Computed values

| Formula | Symmetry | Method | Result |
|---|---|---|---|
| ScZr9In2 | P4/mmm | r2SCAN | n(Sc 3d) per atom summed over filled states 1.7; occupied Sc 3d band center relative to the Fermi level -1.14 eV; n(Zr 4d) per atom summed over filled states 3.1; occupied Zr 4d band center relative to the Fermi level -1.33 eV; n(In 5s) per atom summed over filled states 1.1; occupied In 5s band center relative to the Fermi level -6.24 eV |
| C22H10F8 | P21/c | r²SCAN+rVV10 | energy above hull (E_hull) 317 meV per atom; E_coh per atom 5.37 eV/atom; crystallographic density D_x 1.79 g/cm3 |
| Zr2Ir3Ge | R-3m | r2SCAN | density of states at the Fermi level 0.46 per eV per atom |
| Na3V(AsO4)(CO3) | P21/m | r²SCAN+U | volume 12.4 Å³ per atom |